Computed values

Within DFT-PBEsol, Na2AlBS4 (C2) is found to have an onset of strong absorption (10 per μm) of 4.216 eV, a reflectance at 589 nm of 17.18 %, a refractive index at 589 nm of 2.416, an extinction coefficient at 589 nm of 0.000, a refractive index at 193 nm of 2.467 and an extinction coefficient at 193 nm of 2.067.